* Li3AsO4 (Pmn21), -1.2% uniaxial strain along [001]: PBEsol mean electron effective mass 0.60 m_e
* SnCaHf2O6 (Amm2): PBE (remark: doubtful) mean electron effective mass 0.87 m_e
* trigonal Sn3ZrS4Se4 (P-3m1): GLLB-SC mean electron effective mass 0.50 m_e
* Ga2AlAs3 (P3m1): PBEsol+D3 mean electron effective mass 0.05 m_e
* monoclinic Sn5Ge3O8 (Cm): LDA mean electron effective mass 0.40 m_e
* orthorhombic Sr2BiTaO6 (Pmm2): TPSS mean electron effective mass 2.65 m_e
* triclinic Al5InWO12 (P1), +0.5% isotropic strain within the (001) plane: PBEsol mean electron effective mass 2.87 m_e
* lithium niobite (LiNbO2): r²SCAN mean electron effective mass 1.67 m_e
* trigonal Sr2H3I (P-3m1), +2% [1-100] uniaxial strain: LDA (remark: doubtful) mean electron effective mass 0.52 m_e
* Pb3Nb2SnO9 (Pm): r²SCAN (remark: doubtful) mean electron effective mass 1.70 m_e
* monoclinic SnSiO4 (P21), -1.5% isotropic strain within the (010) plane: PBEsol mean electron effective mass 0.51 m_e
* 8H-ZnS, (0001) biaxial strain, ε∥ = +1.6%, ε⊥ = 0: PBE mean electron effective mass 0.16 m_e; vs experimental value: unstrained ZnS (phase not stated): electron mass 0.28 m_e (at Γ)
* hexagonal Ge3Si3N8 (P-6): PBE mean electron effective mass 0.36 m_e
* monoclinic Al8P3As5 (Pm): PBEsol mean electron effective mass 0.31 m_e
* trigonal InGaAlP3 (P3m1): PBEsol mean electron effective mass 0.13 m_e
* MgCdZn2Si2O8 (C2): WC mean electron effective mass 0.34 m_e